Calculated properties

1. tetragonal Ga6CoLa [P4/mmm, no. 123]: HSE03 calculated bandgap 0.00 eV
2. NbWMo2Rh2 [Imm2]: HSE06 hybrid DFT calculated bandgap 0.00 eV